Formula; Symmetry; System; Method; Result
Mn₂O₆Ti; No. 136; -; r²SCAN; "theoretical density 4.88 g/cm³; energy above the lowest-energy combination of other phases 18 meV atom⁻¹; cohesive energy per atom 5.56 eV/atom"
H₆IrLiMg; No. 163; -; r²SCAN; "theoretical density 3.64 g/cm³; energy above the lowest-energy combination of other phases 100 meV atom⁻¹; cohesive energy per atom 3.09 eV/atom"
CCl₇Tc; No. 12; -; r²SCAN+rVV10; "theoretical density 2.81 g/cm³; energy above the lowest-energy combination of other phases 6 meV atom⁻¹; cohesive energy per atom 3.32 eV/atom"
Co3ZnGa3; Pnma; -; r²SCAN; "theoretical density 8.34 g/cm³; energy above the lowest-energy combination of other phases 15 meV atom⁻¹; cohesive energy per atom 3.61 eV/atom; total density of states (TDOS) at E_F 0.27 per eV per atom"
selenium disulphide; No. 5; -; r²SCAN+rVV10; "theoretical density 3.12 g/cm³; cohesive energy per atom 2.90 eV/atom"
NaHf2BO6; P21/c; -; r²SCAN; "theoretical density 6.99 g/cm³; cohesive energy per atom 6.92 eV/atom"
Ga2SiS5; R-3m; -; r²SCAN+rVV10; "theoretical density 3.36 g/cm³; energy above the lowest-energy combination of other phases 176 meV atom⁻¹; cohesive energy per atom 3.90 eV/atom"
AgFe₂LaO₆; No. 155; -; r²SCAN; "theoretical density 6.86 g/cm³; energy above the lowest-energy combination of other phases 49 meV atom⁻¹; cohesive energy per atom 5.13 eV/atom; total density of states (TDOS) at E_F 0.17 per eV per atom"
AlNi₃Sn; No. 164; -; r²SCAN; "theoretical density 7.87 g/cm³; energy above the lowest-energy combination of other phases 44 meV atom⁻¹; cohesive energy per atom 4.52 eV/atom; total density of states (TDOS) at E_F 0.48 per eV per atom"
CSe2; C2/m; no spin; r²SCAN+rVV10; "theoretical density 4.34 g/cm³; cohesive energy per atom 3.86 eV/atom; total density of states (TDOS) at E_F 0.024 per eV per atom"
Be₄HgSe₅; No. 4; -; r²SCAN+rVV10; "theoretical density 5.54 g/cm³; energy above the lowest-energy combination of other phases 35 meV atom⁻¹; cohesive energy per atom 3.75 eV/atom"
Fe₁₁O₂₀Zn₄; No. 88; -; r²SCAN+U; "theoretical density 5.25 g/cm³; energy above the lowest-energy combination of other phases 3 meV atom⁻¹"